Computed values

Formula, Symmetry, System, Functional, Remark, Result
Cd5SSe2Te2, Cm, "(010) surface, 6.6 Å film", DFT (PBEsol), -, electron affinity (EA) 4.0 eV
B2NP, P-4m2, "(100) surface, 4.3 Å film", PBEsol+D3(BJ), doubtful: it includes the strain energy of another functional's geometry, γ_surf 2.4 J m-2
As₂OS₂, P1, "V_{O}× (site 2 of 2), 30-atom cell, from the pure elements", rVV10, -, E_f 2.7 eV
Li₄ZnN₂, R3̄m, -, rSCAN, -, calculated band gap Eg 1.5 eV
RbBeF3, P212121, "(001) surface, 6.3 Å film", HSE06 hybrid DFT, -, γ_surf 0.1 J m-2
ordered Si₀.₅Sn₀.₃₇₅Ge₀.₁₂₅, P4̄3m, -, DFT-LDA, -, formation energy 0.1 eV/atom
InGa₂Al₄P₇, Imm2, "In_{P}× (site 7 of 7), 28-atom cell, from the pure elements", PET-OMat-S (machine-learned potential), -, E_f 2.5 eV
TaMoCo5Pt, Amm2, "Hf substituting for Ta, 1 in 4", r2SCAN meta-GGA, -, unit-cell edge length a 4.247 angstrom; b 5.271 angstrom; lattice constant c 8.923 angstrom; average distance from the dopant site to its 12 nearest neighbors 2.649 angstrom; ΔV/V (per-atom volumes) 0.698 %
CaZnIn2N2, Imma, -, r2SCAN meta-GGA, doubtful, DOS within ~0.4 eV of EF 0.108 states/eV per atom
PbSn5Te6, C2/m, "I substituting for Te (site 1 of 2), 1 in 18", HSE06 hybrid DFT, "doubtful: the cells may differ in a second way, such as a distortion that only some of them made, so their differences needn't come from the stated change", calculated max. energy gap near EF 0.411 eV
ScIr2Ga4, R-3m, -, PET-MAD-S 1.6 (machine-learned potential), -, bulk modulus K 132 GPa
MgZn₂F₆, P3̄1m, "(101̄0) surface, 8.8 Å film", HSE06 hybrid DFT, -, γ_surf 0.7 J m-2